Computed values

With RPBE//rev-vdW-DF2, we obtain for Si3H8 adsorbed on Si-terminated Mo3Si(110) precovered with 8.9 Si per nm² (1.35 nm² cell) (remark: the same calculation in rev-vdW-DF2 missed its lab check on clean surfaces) an adsorption energy (negative values indicate binding) of 0.28 eV. With GGA-PBEsol, we obtain for the band of the C-H stretch of CH3 bonded to N (the 3rd highest in wavenumber of 3 such; one mode per cell) at the reacting site before the step NMe2* + H* → HNMe2 (earlier: HNMe2 dissociates at a bond to H) on clean Ir(111) surface (computational cell 1.0 nm² in area) an average bond length for the stretching mode of 1.123 Å. With RPBE ΔSCF on r2SCAN+rVV10 geometries, we obtain for an F atom (in F4S, which has no bond to the surface; bonded to S; one of 2 alike) of reacted SF6 (split into F4S (with no bond to the surface) and 2 × F (on Ti)) on (111) face of TiN with NH filling all positions of the missing next nitrogen layer (adsorption density 1.08 nm⁻²) (remark: not checked against measurements; an idealized termination; other products may be lower; a charge-transfer final state, so the main line may lie higher) a F 1s binding energy shift relative to F bonded to S in gas-phase SF₆ (work function of the adsorbate-free surface added) of -4.79 eV. With r²SCAN, we obtain for an O atom (bonded to 3 Ga; 3.76 Å from the defect) at interstitial H (charge -1; as a hydroxyl; nearest metals Ga at 2.4 Å, Ga at 2.6 Å, Zn at 2.7 Å, Ga at 3.0 Å and Ga at 3.2 Å) in non-crystalline Ga-Zn oxide of metal composition Ga:Zn = 5:1 (remark: not checked against measurements; a learned potential made the glass; metals trap two of the electrons; includes a lasting rearrangement of the glass; without the cell's charged background, about 0.2 eV higher per unit of positive charge; with the core hole its sign may differ) an O 1s binding energy shift without final-state effects, relative to the O average in the defect-free film of -0.41 eV and an initial-state oxygen 1s core-electron binding energy minus that of the same atom without the defect of -0.05 eV. Calculations on the gas-phase reaction MoH2Cp2 + Si(OH)(CH3)(OSiH3)2 → MoH(OSi(CH3)(OSiH3)2)Cp2 + H2 (second reactant: a molecular model of a silanol beside a methyl; surface modeled: a low-k organosilicate) with ωB97X-D3(BJ) yield an entropy of reaction at 298 K and 1 bar of -93.6 J/(mol K) and a ΔZPE of reaction of -13.5 kJ mol⁻¹. With r2SCAN ΔSCF on r2SCAN+rVV10 geometries, we obtain for a surface Hf atom (bonded to 5 O and F, and to C of the adsorbate; 3.4 Å below the adsorbate-free surface's top heavy atom) beside intact adsorbed Ru(EtCp)2 on amorphous HfO2 with 6.7 F per nm² (coverage 0.84 per nm²) (remark: its lab check passed, but had no case like this; one small patch, and a learned potential made the glass; the surface is metastable, as it has a lower form; its calibration, in a metal, may not carry over; less sure, as electrons probably drifted into a level that the hole pulls down; less sure for a transition metal in a compound) a Hf 4f7/2 binding energy (referenced to the vacuum level of the adsorbate-free surface, calibrated to one measured line) of 22.45 eV. Calculations on MoCp2Cl2 adsorbed on Mo(110) precovered with 24.0 B per nm² (slab area 1.75 × 10⁻¹⁴ cm² per cell) with rev-vdW-DF2 (remark: this method missed its lab check on clean surfaces; the search may have missed a lower arrangement of the layer) yield an adsorption energy (negative values indicate binding) of -2.01 eV. Calculations on the reaction of GeF₃-H with F⁻ in water that breaks the Ge–H bond (associative attack at 1 molar etchant, with 3 more water molecules included explicitly) with DLPNO-CCSD(T)/CBS//B3LYP-D4 plus ωB97M-V/SMD solvation (remark: this method missed its lab check; the change with temperature is unreliable; ωB97M-V's barriers for Ge and SiGe are far above those from measured etch rates) yield a log₁₀(k_TST/s⁻¹) per bond (80 °C, [etchant] = 1 M) of -4.3. Calculations on the reaction Si-H* + TaCl5 → Si-Cl* + TaHCl4 (ligand's swap with surface hydrogen) on Si(100)-(2×1), with one H on each dimer atom (1.18 nm² cell) with r2SCAN+rVV10 (remark: so low a frequency is only rough) yield a lower bound on the magnitude of the unstable-mode frequency at the transition state of 86 1/cm. With RPBE ΔSCF on r2SCAN+rVV10 geometries, we obtain for a surface Ru atom (bonded to 2 H and 9 Ru, and to S of the adsorbate; 0.1 Å above the adsorbate-free surface's top heavy atom; one of 2 alike) beside intact adsorbed SO2 on Ru(0001) with 1 ML of H in fcc sites (adsorption density 0.99 nm⁻²) (remark: a bond of the surface opens) a Ru 3d5/2 BE (vs. EF, one-point calibration to experiment) of 279.82 eV and a Ru 3d5/2 binding energy shift relative to the substrate peak of -0.18 eV. Calculations on the reaction NH3* → NH2* + H* on Al/Cu-terminated θ-CuAl2(101) with r2SCAN+rVV10//rev-vdW-DF2 (remark: the same calculation in rev-vdW-DF2 missed its lab check) yield an activation energy from the adsorbed reactant of 1.07 eV and a transition-state energy relative to the gas-phase reactant of 0.05 eV. With r2SCAN with half a core hole, we obtain for an O atom (neighbours Ga at 1.88 Å (which has 4 O), In at 2.12 Å (5 O), In at 2.24 Å (6 O), In at 2.65 Å (6 O)) in a-InGaZnO (In:Ga:Zn = 2:1:1) (quenched structure 6, no defects, broadening of 1 eV, energy axis shifted so the ZnO peak matches experiment) (remark: not checked against measurements; a learned potential made the glass) an O K-edge XANES peak height (absolute cross section, peak 1 of 4) of 1.17 Mb, a σ_peak (O K-edge, 2nd of 4 peaks) of 1.08 Mb, an oxygen K-edge X-ray absorption cross section at peak 3 of 4 of 0.43 Mb and an oxygen K-edge X-ray absorption cross section at peak 4 of 4 of 0.45 Mb. With DLPNO-CCSD(T)/CBS//B3LYP-D4 plus ωB97M-V/SMD solvation, we obtain for Si–Si oxidation by HO₂⁻(aq) in silicon modeled as the SiF₃-SiH₂F cluster (explicit solvation by 3 extra waters, 1 molar etchant, oxidation in more than one elementary step) (remark: this method missed its lab check) a G(reactant complex) − G(separated reactants) at 25 °C of 20.5 kJ mol⁻¹, a Gibbs free energy of the first transition state (Si-O bond formation and 2 H transfers) relative to the separated reactants at 25 °C of 23.3 kJ mol⁻¹, a ΔG(INT1, adduct) at 25 °C relative to separated reactants of -73.9 kJ mol⁻¹, a Gibbs energy of the second transition state relative to the separated reactants (Si-O forms, Si-O breaks and H transfer, 25 °C) of -21.3 kJ/mol, a free energy of the second intermediate with respect to the isolated reactants, bond unbroken, 25 °C of -61.4 kJ mol⁻¹ and a Gibbs free energy of TS3 relative to separated reactants, Si-O formation with Si-Si and O-O cleavage and H transfer, at 25 °C of -46.4 kJ mol⁻¹. Calculations on oxygen vacancy near the a-HfO₂/a-SiO₂ interface (model 2) (1.8 Å into the amorphous HfO2 from interface 1, total charge 0, reaction: among the atoms of the O vacancy + H2, a step that breaks Hf-O, Hf-O, Hf-H, Hf-H, Hf-O and Hf-O and forms Hf-H, Hf-H, Hf-O and Hf-H) with r2SCAN+rVV10 (remark: one path at one site in one model; a more direct path may be much lower; not checked against measurements) yield an activation energy of the forward reaction of 0.50 eV and an Ea,rev of 1.25 eV. Calculations on an O atom (bonded to C, and to In of the surface; accepting an H bond from O) of intact adsorbed acetylacetone (enol) on uncovered (111) face of In₂O₃ in its bixbyite form (adsorption density 0.56 nm⁻²) with r2SCAN on r2SCAN+rVV10 geometries (remark: at best metastable, as a reacted form is lower) yield a Q_Bader of O (ground state) of -1.25 e, a Bader charge of O with the core hole (hole charge included) of -0.74 e and an adsorbate Bader electron gain in the core-hole state (overstates charge transfer) of 0.25. Calculations on the vacancy–N complex (V_O–N_O) in zircon-type ZrSiO₄ (charge 0, spin 1/2, about Cs symmetry, nucleus: Zr with 1 N at 2.11 Å and 7 O at 2.14 to 2.34 Å, 3.55 Å from the atom with the most spin) with DD-PBE0 on HSE06 geometries (remark: this charge is never the stable one; the isotropic part is numerically unsure by about 3 MHz; the isotropic part lacks core polarization) yield an isotropic ⁹¹Zr HFCC of -39.7 MHz.